1. monoclinic ordered K2SiAs1.5P0.5 (Cm): GGA-PBEsol m_e* 0.78 mₑ
2. Nb3Rh (Pm-3n), Cd substituting for Rh, 25% Cd: r²SCAN D(E) averaged from about 0.4 eV below to about 0.4 eV above E_F 0.924 states/eV per atom
3. zinc-blende InP (F-43m), neutral O interstitial, 32-atom cell, In-rich: r2SCAN+D3(BJ) (remark: doubtful: it includes the strain energy of another functional's geometry) defect formation energy -1.3 eV
4. W3Se4STe (Cm): r2SCAN+D3(BJ) average distance from Se to its 3 nearest neighbors 2.533 Å, average distance from S to its 3 nearest neighbors 2.408 Å
5. trigonal Ce2GeBr2 (P-3m1): rev-vdW-DF2 cell parameter a 4.232 Å, lattice parameter c 9.923 Å, density 5.532 g cm⁻³, mean NN distance 2.987 Å, average distance from Br to its 3 nearest neighbors 3.027 Å
6. MgCd2Cl6 (C2/m), sheet, 3 layers: SevenNet-l3i5+D3(BJ) (machine-learned potential) cleavage energy 0.2 J/m²
7. hexagonal CuAg3 (P6_3/mmc): SCAN (remark: doubtful: it includes the strain energy of another functional's geometry) enthalpy of mixing ΔH_mix with respect to pure P63/mmc silver and P63/mmc copper 79.63 meV atom⁻¹
8. tetragonal MoRh6Ga (P4/mmm): PET-MAD-S 1.6 (machine-learned potential) cell volume per atom 14 Å^3/atom
9. tetragonal TiNbAu8 (P4/m): DFT-LDA D(E) averaged from about 0.4 eV below to about 0.4 eV above E_F 0.828 states/eV per atom, highest spin moment of any atom 0.000 μB
10. orthorhombic Ti2VGe6(001) surface (C222), film thickness 13.4 Å: r²SCAN mean NN distance 2.590 Å, film thickness (nucleus to nucleus) 11.26 Å, shortest interatomic distance 2.577 Å
11. monoclinic ordered Hf0.5Zr0.5SSe (P2_1/m), ultrathin sheet, 2 monolayers: r2SCAN+D3(BJ) (remark: doubtful: the k-points may have missed a band edge, or a crossing of bands) CBM depth below vacuum 5.2 eV
12. monoclinic ordered In0.6Ga0.4P0.4As0.6(010) surface (Cm), film thickness 6.2 Å: GGA-PBEsol surface formation energy 0.7 J/m²
13. SnSiGe2 (P-4m2), B substituting for Si (site 2 of 2), 1 in 6: GAM (remark: doubtful: it includes the strain energy of another functional's geometry) energy of substitution 1.5 eV
14. Ti6RuAlC4 (P-6m2), Si substituting for Al, 1 in 4: HSE energy of substitution -0.3 eV
15. orthorhombic Gd2Co2Pb5Si (Amm2): GGA-PBEsol mean nearest-neighbor distance d_NN(Pb) 2.493 Å
16. orthorhombic Ag2CrGaF8(010) surface (Cmmm), film thickness 11.4 Å: r²SCAN surface formation energy 0.1 J/m²